Calculations on a Mg dopant on a Si site (Mg_Si) in zinc-blende SiC (3C polytype, charge 0, spin 1, about C3v symmetry, nucleus: C with 3 Si at 1.82 Å and 1 Mg at 2.04 Å, 3.44 Å from the atom with the most spin) with hybrid DFT (HSE06) yield a principal ¹³C hyperfine coupling constant of smallest magnitude of -2.50 MHz, a ¹³C hyperfine principal value A2 (intermediate in magnitude) of -2.50 MHz, an A(¹³C) principal value (largest in magnitude) of -3.78 MHz and a part of the ¹³C hyperfine constant a_iso due to core-electron spin polarization of -0.79 MHz.

With hybrid DFT (HSE06), we obtain for substitutional Au (Au_C) in diamond (C) (charge 0, spin 3/2, about Td symmetry, nucleus: C with 4 C at 1.49 to 1.56 Å, 2.59 Å from the atom with the most spin, mean of 12 alike) a principal ¹³C hyperfine coupling constant of smallest magnitude of -3.01 MHz, a ¹³C hyperfine principal value A2 (intermediate in magnitude) of -4.13 MHz, an A(¹³C) principal value (largest in magnitude) of -5.06 MHz and a part of the ¹³C hyperfine constant a_iso due to core-electron spin polarization of 0.46 MHz.